DFT results

| formula | symmetry | theory | result |
|---|---|---|---|
| FrGaP | Immm | r2SCAN+rVV10 | imaginary dielectric function ε_2 (interband only) at 3 eV 4.2; imaginary dielectric function ε_2 (interband only) at 5 eV 7.4 |
| tetragonal TcRh6Sn | P4/mmm | DFT-r2SCAN | lightness in the CIE L*a*b* color space 88; CIELAB a* 1; colour coordinate b* 0.00; CIE 1976 a,b chroma 1 |
| rhombohedral Mn4SbSe8 | R-3m | DFT-r2SCAN | average Bader charge of Mn 1.18 e; average Bader charge of Sb 1.11 e; average Bader charge of Se -0.73 e |
| orthorhombic Pt2TiAl | Pmmn | DFT-r2SCAN | calculated band gap including spin-orbit coupling 0.00 eV |
| trigonal YSiTe3 | P-31m | r2SCAN+rVV10 | splitting of the top two valence bands 0.00 eV |
| triclinic C16H15NO3 | P-1 | r2SCAN+rVV10 | 2p orbital population per C atom (occupied states) 2.7; VBM-referenced center of mass of the occupied C 2p partial DOS -5.49 eV; 1s orbital population per H atom (occupied states) 0.7; VBM-referenced center of mass of the occupied H 1s partial DOS -5.99 eV; 2p orbital population per O atom (occupied states) 4.3; VBM-referenced center of mass of the occupied O 2p partial DOS -4.96 eV |
| orthorhombic Ba3Au4Ge4 | Immm | DFT-r2SCAN | incompressibility 61 GPa |
| monoclinic Cr5Se8 | C2/m | DFT-r2SCAN | average Bader charge of Cr 1.23 e; average Bader charge of Se -0.77 e |
| cubic TlCu3Co4O12 | Im-3 | r2SCAN+U | Cu–O nearest-neighbor distance 1.85 angstrom; Co–O nearest-neighbor distance 1.90 angstrom; Tl–O nearest-neighbor distance 2.51 angstrom |
| LaPd5Ag2 | I4/mmm | DFT-r2SCAN | EFG V_zz (La) 1.23 ×10²¹ V/m²; quadrupole asymmetry parameter for lanthanum 0.00; magnitude of e²qQ/h at the La site 6.15 MHz; maximum lanthanum nuclear quadrupole resonance (NQR) frequency 1.32 MHz; EFG V_zz (Ag) -1.22 ×10²¹ V/m²; quadrupole asymmetry parameter for silver 0.00 |
| monoclinic Rb2PbCl4F2 | C2/m | r2SCAN+rVV10 | calculated minimum direct band gap 2.25 eV; calculated band gap including spin-orbit coupling 2.28 eV |
| tetragonal Hf3Ni4Bi2Sb2 | I-42m | DFT-r2SCAN | cell volume per atom 20.4 Å3/atom |
| BaCdPuO5 | C2/c | r2SCAN+U | 5f orbital population per Pu atom (occupied states) 4.7; VBM-referenced center of mass of the occupied Pu 5f partial DOS -1.92 eV; 2p orbital population per O atom (occupied states) 4.8; VBM-referenced center of mass of the occupied O 2p partial DOS -2.37 eV |
| triclinic CsMnRu2O8 | P-1 | r2SCAN shifted to the HSE06 gap | calculated absorption onset energy minus bandgap 0.13 eV; lowest photon energy with direct absorption coefficient α_dir ≥ 10 μm⁻¹ 2.05 eV; ideal solar cell efficiency for a 0.5 μm thick absorber with direct absorption only 22.3 % |
| orthorhombic Sr2CuAl2 | Immm | DFT-r2SCAN | lightness in the CIE L*a*b* color space 80; CIELAB a* -5; colour coordinate b* 4; CIE 1976 a,b chroma 6 |
| rhombohedral La2Ni15Al2 | R-3m | DFT-r2SCAN | magnitude of e²qQ/h at the Al site 3.45 MHz; maximum aluminum nuclear quadrupole resonance (NQR) frequency 1.04 MHz |
| CsGaHP3O10 | Pca21 | DFT-r2SCAN | EFG V_zz (Cs) 4.12 ×10²¹ V/m²; quadrupole asymmetry parameter for cesium 0.69; magnitude of e²qQ/h at the Cs site 0.342 MHz; maximum cesium nuclear quadrupole resonance (NQR) frequency 0.070 MHz; EFG V_zz (Ga) 1.84 ×10²¹ V/m²; quadrupole asymmetry parameter for gallium 0.57 |
| tetragonal BaFeAgP | P4/nmm | DFT-r2SCAN | cell volume per atom 22.6 Å3/atom |
| rhombohedral Sc3HfAu4 | R-3m | DFT-r2SCAN | Sc-3d N(E_F) per eV per Sc atom 0.95; Hf-5d N(E_F) per eV per Hf atom 1.25; Au-5d N(E_F) per eV per Au atom 0.11 |
| CaScCu2Si2 | P-3m1 | DFT-r2SCAN | DOS at E_F 0.46 per eV per atom |
| orthorhombic Zr2Co | Cmcm | DFT-r2SCAN | real permittivity ε′ at 633 nm 0.95; imaginary part of the dielectric constant at a wavelength of 633 nm 25 |
| monoclinic Na2Tl3Br5 | C2/m | r2SCAN+rVV10 shifted to the HSE06 gap | long-wavelength refractive index 2.05; electronic dielectric constant 4.21; RI at 589 nm 2.14; Δn (long-wavelength limit) 0.061; birefringence Δn at 589 nm 0.071; V_d 15 |
| CdCl2-type nickel iodide | - | r2SCAN+U+rVV10 | elastic constant C11 77.0 GPa; elastic constant C12 20.5 GPa; elastic constant C13 7.0 GPa; elastic constant C33 26.9 GPa; elastic constant C44 7.2 GPa; elastic constant C14 -2.2 GPa |
| orthorhombic V4MoFe3 | Pmmm | DFT-r2SCAN | average Bader charge of V 0.75 e; average Bader charge of Mo -0.73 e; average Bader charge of Fe -0.76 e |